Calculated properties

formula	space group	case	functional	remark	result
LaRhSi	P213	r2SCAN structure	r2SCAN + Boltzmann transport with a constant mean free path	this method missed its lab check	apparent carrier density 1/(e·abs(⟨R_H⟩)) at 295 K 0.592 ×10²² cm⁻³; carrier Hall mobility normalised to a mean free path of 1 nm at 295 K 2.79 cm²/(V s)
NH adlayer on the Co/Si-terminated CoSi2(110) surface	-	simulation cell of 1.21 nm² in the surface plane	RPBE//rev-vdW-DF2	not checked against measurements	mean reaction energy per adsorbate for forming the adlayer from NH3(g) and H2(g), at 0.8 nm⁻² -0.26 eV; mean reaction energy per adsorbate for forming the adlayer from NH3(g) and H2(g), at 2.5 nm⁻² -0.28 eV; mean reaction energy per adsorbate for forming the adlayer from NH3(g) and H2(g), at 4.9 nm⁻² -0.25 eV
gaseous Te(vinyl)2	-	name: divinyltellurium	r2SCAN-D4//ωB97X-D3(BJ)	not checked against measurements	vertical IE 7.63 eV; adiabatic ionisation energy 7.45 eV
Cu2O(100) with 5.6 bridging OH/nm² (model of native copper oxide)	-	reaction O-H* + Ru(EtCp)(dmpd) → O-Ru(dmpd)* + EtCpH (Ru(EtCp)(dmpd) = (2,4-dimethylpentadienyl)(ethylcyclopentadienyl)ruthenium), 1.43 nm² supercell, gas pressure 10 Pa	transition-state theory on rev-vdW-DF2//r2SCAN+rVV10	this method missed its lab check on sticking probabilities; a higher saddle may lie on the way; crowded by its periodic images; with estimated vibrations	common logarithm of the forward reaction rate coefficient (per second, from the adsorbed state) at 250 °C -5.2
gaseous AlEt2Cl⁺	-	doublet, cation of: chlorodiethylaluminium	ωB97X-D3(BJ)	-	ZPE correction 3.528 eV
amorphous mixed oxide of indium, gallium and zinc in the atomic proportions 5:1:3	-	O atom (bonded to 4 In at 2.11 to 2.58 Å), defect-free, melt-quenched sample 3	HSE06 on r2SCAN geometries	such values missed their lab check; a learned potential made the glass; the sign means little, as η is near 1	¹⁷O NMR quadrupolar coupling parameter C_Q 0.83 MHz
amorphous mixed oxide of indium, gallium and zinc in the atomic proportions 1:3:6	-	O atom (bonded to 1 In, 1 Ga and 2 Zn; 2.91 Å from the defect) at an O vacancy holding one H (charge +1; as H on metal; the missing O was bonded to 1 Ga and 2 Zn; nearest metals Ga at 1.8 Å, Zn at 1.9 Å, Zn at 2.3 Å, Zn at 2.6 Å and Ga at 3.3 Å)	DFT-r2SCAN	such values missed their lab check; a learned potential made the glass; the sign means little, as η is near 1	¹⁷O NMR quadrupolar coupling parameter C_Q -2.12 MHz; electric-field-gradient (EFG) asymmetry η 0.91
amorphous Si3N4 substrate (NH2 density 4.3/nm², NH density 4.3/nm²) after HF-eliminating chemisorption of the MoF6 precursor on N-H* to give N-MoF5*	-	reaction MoF5* + H2 → MoHF4* + HF, 1.16 nm² supercell, gas pressure 10 Pa	transition-state theory on r2SCAN+rVV10	not checked against measurements; its edge-sharing tetrahedra may be unusually reactive; one patch of a glass that a learned potential made; the precursor's own reaction is doubtful; the saddle may be that of another motion; the slab has a lower form	k_B T² d ln k/dT for the reaction from the adsorbed state at 250 °C 0.98 eV; log10 of the first-order pre-exponential factor for reaction of the adsorbed species in s⁻¹ at 250 °C 9.2; common logarithm of the forward reaction rate coefficient (per second, from the adsorbed state) at 250 °C -0.2; log10 of the back-reaction rate constant in s⁻¹ at 250 °C 11.9; log10 of the probability of reaction per gas-surface collision at 250 °C -15.2
gas-phase negative ion formation via e⁻ + MoF5(SH) → MoF4(SH) + F⁻	-	-	ωB97M-V//ωB97X-D3(BJ)	not checked against measurements	thermochemical threshold E_th(0 K) -0.50 eV
4H-SiC	P63mc	As on Si's site next to interstitial H, 4H polytype, charge 0, Cs symmetry, local vibrational mode: the highest of 3	RPBE at r2SCAN's lattice	-	harm. freq. 1465 cm^-1
Si dangling bond (backed by one Ge, one O and one Si) with added CH3 near the interface of HfO2/SiO2 on Si0.75Ge0.25(001) strained to Si	-	0.6 Å into Si0.75Ge0.25 from interface 1 (top (001) face of Si0.75Ge0.25, in contact with SiO2)	DFT-r2SCAN	one site in one model; the site was built around H, so may be tight; a lower structure may be missing; not checked against measurements	binding energy (positive if bound) relative to a free CH3 radical, charge 0 before and after 2.72 eV; binding energy (positive if bound) relative to a free CH3 radical (Fermi level at the VBM of Si0.75Ge0.25) 2.72 eV; binding energy (positive if bound) relative to a free CH3 radical (Fermi level at mid-gap of Si0.75Ge0.25) 2.72 eV; binding energy (positive if bound) relative to a free CH3 radical (Fermi level at the CBM of Si0.75Ge0.25) 2.72 eV
gaseous SnBr	-	name: tin monobromide	ωB97X-D3(BJ)	-	ZPE correction 0.016 eV; harmonic wave number ν̃_harm 260 cm^-1
missing O atom near the interface of amorphous Al2O3 with amorphous InGa3Zn2O8	-	0.7 Å into the amorphous Al2O3 from interface 1, total charge +2, reaction: H in the O vacancy + H on a nearby anion → the vacancy + H2	HSE06 + transition-state theory with a kT/h prefactor	one path at one site in one model; not checked against measurements	common logarithm of the forward rate coefficient in s⁻¹, with zero-point correction, at 125 °C 4.0; common logarithm of the forward rate coefficient in s⁻¹, with zero-point correction, at 400 °C 7.9; log10(k_rev/s⁻¹) with zero-point energy correction at 125 °C 6.9; log10(k_rev/s⁻¹) with zero-point energy correction at 400 °C 9.6
bare W(110)	-	reaction Hf(NMe2)4 → C8H23HfN4* + H* (by C-H scission; Hf(NMe2)4 = tetrakis(dimethylamido)hafnium) at a full inhibitor layer of butylphosphonic acid (bound by BuPO3H2 → PC4H10O3* + ½ H2; 5.4 per nm²), less one molecule per cell,, 1.48 nm² cell	optB88-vdW//r2SCAN+rVV10	not checked against measurements; from a constrained structure, not a true saddle; the reference layer relaxed to a lower form	transition-state level, with the zero of energy at the separated reactants 3.60 eV; activation energy from the adsorbed state 4.50 eV; inhibitor-induced shift in transition-state energy (inhibited minus uninhibited surface, each at its best site) 6.52 eV
cleavage of the Ge-H bond in GeH(GeH3)(OH)-H (Ge cluster model) by aqueous OH⁻	-	extra explicit waters: 3, etchant: 1 M, mechanism: associative	ωB97M-V/SMD//B3LYP-D4	this method missed its lab check	reactant-complex free energy at 25 °C, referenced to the free reactants 17.0 kJ mol⁻¹; Gibbs energy of activation for TS1 measured from the separated reactants (Ge-O formation and H transfer, 25 °C) 39.9 kJ mol⁻¹; Gibbs energy change from the separated reactants to the first intermediate (adduct) at 25 °C 31.1 kJ mol⁻¹; Gibbs free energy of TS2 (Ge–H bond cleavage) relative to the separated reactants at 25 °C 105.7 kJ mol⁻¹; Gibbs energy of the 2nd intermediate with respect to the infinitely separated reactants at 25 °C (bond ruptured, new group attached to the centre) 88.7 kJ mol⁻¹; G_rel of the 3rd TS (H transfer, T = 25 °C, zero at separated reactants) 94.9 kJ mol⁻¹
amorphous gallium zinc oxide with an atomic Ga:Zn ratio of 1:2	-	H atom (neighbours Ga at 1.63 Å (which has 4 O), Zn at 1.76 Å (3 O); nearest O at 2.46 and 2.52 Å) at an O vacancy holding one H (charge -1; as H on metal; the missing O was bonded to 1 Ga and 3 Zn; nearest metals Zn at 1.5 Å, Zn at 1.6 Å, Zn at 1.8 Å, Zn at 2.0 Å and Zn at 3.3 Å)	DFT-r2SCAN	such values missed their lab check, which had only other elements; a learned potential made the glass; metals trap two of the electrons, and in HSE06 such forms are almost never as stable as charge +1	²H NMR quadrupolar coupling parameter C_Q 0.089 MHz; electric-field-gradient (EFG) asymmetry η 0.05